{"formula": "R-type 2L-WS₂ in a sliding-induced stacking transition from AbA BcB to AbA CaC", "case": "at +4% biaxial strain, sites lettered from the bottom, anions in capitals", "xc": "rev-vdW-DF2", "remark": "the same calculation in r2SCAN+rVV10 missed its lab check; sensitive to the choice of valence shells", "shear domain wall width (Frenkel-Kontorova model) [nm]": 3.63}
{"formula": "amorphous InGaZnO4 (cooled at 270 K/ps)", "case": "O atom (bonded to 2 In and 1 Zn; 2.80 Å from the defect) at an O vacancy (charge +2; the missing O was bonded to 3 In; nearest metals In at 2.3 Å, In at 2.5 Å, In at 2.7 Å, In at 3.2 Å and Ga at 3.5 Å)", "xc": "r2SCAN", "remark": "such values missed their lab check; a learned potential made the glass", "¹⁷O quadrupolar coupling constant C_Q [MHz]": 3.08, "EFG asymmetry parameter η": 0.64}
{"formula": "gallium(III) nitride", "case": "Si-vacancy pair (SiGa–VGa), charge -2", "xc": "r2SCAN", "remark": "such values missed their lab check, which had only other elements", "initial-state Ga 2p core-level binding energy shift relative to the pristine crystal, averaged over 2 atoms at 2.7 Å from the defect center (lower value of 2 inequivalent site types at that distance) [eV]": -0.90, "initial-state ΔEB(Ga 2p) w.r.t. perfect crystal (avg. of 2 atoms at r = 2.7 Å from defect center, higher-valued of 2 site types at this r) [eV]": -0.80, "initial-state EB(defective) − EB(pristine) for Ga 2p, averaged over 2 atoms 3.5 Å from the defect center [eV]": -1.10, "initial-state Ga 2p core-level binding energy shift relative to the pristine crystal, averaged over 3 atoms at 4.2 Å from the defect center (lower value of 2 inequivalent site types at that distance) [eV]": -1.10, "Ga 2p BE shift vs. defect-free bulk in the initial-state approximation (single atom 4.2 Å from the defect centre, higher-valued of 2 environments at this distance) [eV]": -0.31, "Ga 2p XPS binding energy shift from the pristine host (initial-state approximation, one atom 4.7 Å away from the defect center) [eV]": -1.11}
{"formula": "W (110), bare", "case": "isopropoxodimethylaluminium adsorbed on a full inhibitor layer of acetylacetone (enol) (bound by Hacac → C5H7O2* + ½ H2; 2.7 per nm²), less one molecule per cell,, 1.48 nm² cell", "xc": "optB88-vdW//r²SCAN+rVV10", "remark": "not checked against measurements", "molecular adsorption energy (negative if bound) [eV]": -2.20}
{"formula": "gas-phase ion-pair dissociation e⁻ + ReO₂F → ReOF⁺ + O⁻ + e⁻", "xc": "CCSD(T)//ωB97X-D3(BJ)", "remark": "not checked against measurements; some of this molecule's thresholds have a large triples correction", "thermochemical threshold at 0 K [eV]": 14.68}
{"formula": "bare Ru(0001)", "case": "reaction MoCl5 → MoCl4* + Cl*, 1.01 nm² cell", "xc": "r²SCAN+rVV10", "remark": "not checked against measurements", "energy of the adsorbed products relative to the separated reactants, with surface annealing [eV]": -6.77}
{"formula": "gas-phase dissociative ionization e⁻ + pyridine → C5H4N (SMILES [c]1ccncc1) + H⁺ + 2 e⁻", "xc": "ωB97M-V//ωB97X-D3(BJ)", "thermochemical threshold at 0 K [eV]": 18.25}
{"formula": "H in place of one Ir atom 2.2 Å below the Ir(111) surface", "case": "H sits at the side of the vacancy, whose formation is included", "xc": "rev-vdW-DF2", "h_H above the clean-surface top atomic plane [Å]": -0.99, "deviation of the hydrogen atom from the regular lattice position [Å]": 1.19, "shortest H–Ir distance [Å]": 1.84, "Bader charge on H [e]": -0.01, "maximum host-atom displacement [Å]": 0.07}
{"formula": "SiH₄* + Br* → SiH₃* + HBr* on Si-terminated C54-TiSi₂(111)", "xc": "harmonic transition-state theory on rev-vdW-DF2", "remark": "this method missed its lab check on barriers; a pose with a barely broken bond is lower", "common logarithm of the rate constant of the forward reaction in s⁻¹ per site, at 200 °C and unit coverages": 1.6, "common logarithm of the rate constant of the forward reaction in s⁻¹ per site, at 300 °C and unit coverages": 3.1, "common logarithm of the rate constant of the forward reaction in s⁻¹ per site, at 400 °C and unit coverages": 4.2}
{"formula": "low-density amorphous form of SiO₂", "case": "one HF molecule", "xc": "transition-state theory on r²SCAN+rVV10", "remark": "not checked against measurements; the glass is a bond-switching model; may hold only below about 10^4 Pa; uncertain by an order of magnitude or more; a real film may be far more permeable; in some cells one of the path's saddles is unconfirmed, so the barrier may be too low, or a lower path may be missing", "log10 of the permeation coefficient in mol/(m·s·Pa) (low-pressure limit, 25 °C, median of 5 cells)": -10.9}
{"formula": "polar Pca2₁ phase of ZrO₂ with 6.25 cat.% Sc and compensating vacancies on 1.56% of O sites", "case": "(001) film at -1% biaxial strain, one quasi-random Zr30Sc2O63 cell, uniform polarization reversal with the polar and spacer layers swapping roles", "xc": "r2SCAN", "remark": "not checked against measurements", "ferroelectric switching barrier [meV per formula unit]": 37.1, "ΔE(reversed − initial), same dopant site occupancy [meV per formula unit]": 14.8, "½ΔP on switching, c-axis component [μC cm⁻²]": 50.6}
{"formula": "gaseous CrOCl4", "case": "name: tetrachlorooxochromium", "xc": "ωB97M-V//ωB97X-D3(BJ)", "remark": "not checked against measurements", "first VDE of the corresponding monoanion [eV]": 5.75}
{"formula": "NiSi₂(111) slab with one Ru atom substituted at the Ni site 0.7 Å below its Si-terminated surface", "xc": "rev-vdW-DF2", "remark": "this method missed its lab check on pure metals", "E_sub (Ru from Ru(s), Ni to FM Ni(s)) [eV]": -0.05, "segregation energy relative to the equivalent site 3.8 Å below the surface (negative if this site is favored) [eV]": 0.21}
{"formula": "otherwise hydrogen-covered silicon (001)-(2×1) surface", "case": "reaction Si2H6(g) → SiH3* + SiH3* (dissociative adsorption) at neighbouring atoms of two dimers in one row (bare Ge and bare Ge), 2.36 nm² cell", "xc": "HSE06-D3(BJ)//r²SCAN+rVV10", "remark": "not checked against measurements", "adsorption energy before reaction, E(adsorbed) − E(separated) [eV]": -0.64, "energy of reaction, from isolated reactants to product [eV]": -2.65}
{"formula": "gas-phase dissociative ionization e⁻ + Si(CH2SiMe3)F3 → Si(CH2SiMe3)F2⁺ (rearranged) + F + 2 e⁻", "xc": "PBE0-D3(BJ)//ωB97X-D3(BJ)", "remark": "not checked against measurements", "thermochemical threshold at 0 K [eV]": 12.35}
{"formula": "surface-bound H₂ on aluminum-terminated Al₃Ta(110)", "xc": "RPBE//rev-vdW-DF2", "remark": "the same calculation in rev-vdW-DF2 missed its lab check", "adsorption energy E_ads (negative = bound) [eV]": 0.01}
{"formula": "cubic zinc-blende GaN with 25% of the cations substituted by Mg and 25% by Zr", "case": "stress-free, one quasi-random Ga24Mg12Zr12N48 cell", "xc": "HSE06 on r²SCAN+rVV10 geometries", "remark": "not checked against measurements", "E − Ewz [meV per formula unit]": 70.9}
{"formula": "gallium(III) arsenide", "case": "As-site F (FAs), neutral, F relaxed off the site, like an interstitial beside a vacancy", "xc": "HSE06", "d(F–Ga) for the 2 closest Ga neighboring F or its starting site [Å]": 2.03, "longitudinal force constant between F and each of the 2 nearest Ga atoms neighboring it or its starting site [eV/Å²]": 1.9, "fluorine–gallium separation for the 3rd to 4th closest Ga atoms in the combined coordination environment of F and its starting site [Å]": 3.03, "radial force constant for the 3rd to 4th shortest F–Ga contacts (counting Ga atoms neighbouring F or its unrelaxed site) [eV/Å²]": 0.0}
{"formula": "gaseous GeBr", "case": "name: bromogermylidyne radical", "xc": "CCSD(T)//ωB97X-D3(BJ)", "remark": "not checked against measurements", "vertical ionization potential [eV]": 7.41, "IP_ad [eV]": 7.31, "vertical first electron affinity [eV]": 1.23, "adiabatic electron affinity EA_ad [eV]": 1.40, "first VDE of the corresponding monoanion [eV]": 1.54}
{"formula": "clean InP(001)-(2×4) in the mixed-dimer model", "case": "neutral Zn atom on In's site, 2.77 nm² cell", "xc": "r²SCAN+rVV10", "Bader charge of the Zn atom (in the top atomic layer) [e]": 0.28, "Bader charge of the Zn atom (in the second atomic layer (a fourfold site next to two cations)) [e]": 0.38, "Bader charge of the Zn atom (in the second atomic layer (a threefold site next to one cation)) [e]": 0.47, "Bader charge of the Zn atom (in the fourth atomic layer) [e]": 0.66, "Bader charge of the Zn atom (in the sixth atomic layer) [e]": 0.69}
{"formula": "ionizing electron–SiH₂(AsH₃) collision producing SiH₂ + AsH₃⁺ + 2e in the gas phase", "xc": "CCSD(T)//ωB97X-D3(BJ)", "remark": "not checked against measurements", "thermochemical threshold at 0 K [eV]": 10.43}
{"formula": "Cu(acac)2 adsorbed on Al-terminated θ-CuAl2(001) precovered with 2.7 CH3CH(CH2)CH3 per nm²", "case": "1.83 nm² cell, acac: acetylacetonate", "xc": "rev-vdW-DF2", "remark": "this method missed its lab check on clean surfaces; the surface itself rearranges; it may split as it lands; a bond is so stretched that an adsorbate may be little more than its pieces; the search may have missed a lower arrangement of the layer", "adsorption energy relative to that on the clean surface (positive = destabilized) [eV]": 0.44}
{"formula": "4H-SiC", "sg": "P63mc", "case": "interstitial C, in its lowest form at each charge", "xc": "DD-r²SCAN", "remark": "not checked against measurements", "defect relaxation volume in charge state +2 at EF = E_VBM [Å^3]": 11.1, "defect relaxation volume in charge state +2 at EF = E_CBM [Å^3]": 12.0, "linear strain dependence of the formation energy under in-plane biaxial tension on (001), defect charge +2, Fermi level pinned at the valence band edge [meV/%]": -381, "minimum ∂E_form/∂ε over orientations, uniaxial tension along [100] with lateral relaxation, charge state +2, Fermi level at Ev [meV/%]": -176, "max. dE_f/dε over orientations (uniaxial stress ∥ [100], tensile ε > 0, q = +2, EF = E_VBM) [meV/%]": -104}
{"formula": "HCl on clean Al(111)", "case": "coverage 0.91 per nm², intact", "xc": "RPA@PBEsol//r²SCAN+rVV10", "remark": "not checked against measurements; at best metastable, as a reacted form is lower in r2SCAN+rVV10", "adsorption energy (negative if bound) [eV]": -0.07}